First-principles data

[r²SCAN+rVV10] Sb2SnZn2 (I4cm, tetragonal): energy of formation = 0.04 eV/atom
[r²SCAN] AlGa8Mg6 (R-3, rhombohedral): energy of formation = -0.01 eV/atom
[r²SCAN] CaEu3H2N2 (Cm, monoclinic): energy of formation = -0.93 eV/atom
[r²SCAN] Nb5AlP2 (I4/mcm): energy of formation = -0.78 eV/atom
[r²SCAN+rVV10] C5H10ClN3 (P212121, orthorhombic): energy of formation = -0.20 eV/atom
[r²SCAN] Co25Si9 (P-3): energy of formation = -0.22 eV/atom
[r²SCAN+rVV10] Br4GaInZn (P21/m, monoclinic): energy of formation = -0.77 eV/atom
[r²SCAN+rVV10] Ba2NRh (P4/mmm, tetragonal): energy of formation = -0.55 eV/atom
[r²SCAN] Ca3Si4Zn4 (Immm, orthorhombic): energy of formation = -0.41 eV/atom
[r²SCAN] Al2Sc3 (P42/mnm, tetragonal): energy of formation = -0.39 eV/atom
[r²SCAN] La4Cu3O4Se4 (I-42m): energy of formation = -2.35 eV/atom
[r²SCAN] As3GaO9 (Cc, monoclinic): energy of formation = -1.38 eV/atom
[r²SCAN+U+rVV10] FeIO3Sr2 (P4/nmm, tetragonal): energy of formation = -2.46 eV/atom
[r²SCAN] AgNb14O36 (Immm, orthorhombic): energy of formation = -2.76 eV/atom
[r²SCAN] CuF5Sn (C2/c, monoclinic): energy of formation = -2.21 eV/atom
[r²SCAN+rVV10] BiRb3Sb2Sn (Cm, monoclinic): energy of formation = -0.46 eV/atom
[r²SCAN] O7P2Ta (P21, monoclinic): energy of formation = -2.49 eV/atom
[r²SCAN] KNa2O5Pu (Immm, orthorhombic): energy of formation = -2.24 eV/atom
[r²SCAN+rVV10] Bi3Te (Pmmn, orthorhombic): energy of formation = -0.01 eV/atom
[r²SCAN] Ge3La2MgNi4 (P-4m2, tetragonal): energy of formation = -0.60 eV/atom
[r²SCAN+rVV10] In2Se3Sn (P21/m, monoclinic): energy of formation = -0.47 eV/atom
[r²SCAN+rVV10] AgBr8Cu2Rb3 (P-3m1, trigonal): energy of formation = -1.07 eV/atom
[r²SCAN+rVV10] Cl2I2Tc (Immm, orthorhombic): energy of formation = -0.62 eV/atom
[r²SCAN] V2MnCoIr2Ga2 (P-4m2): energy of formation = -0.45 eV/atom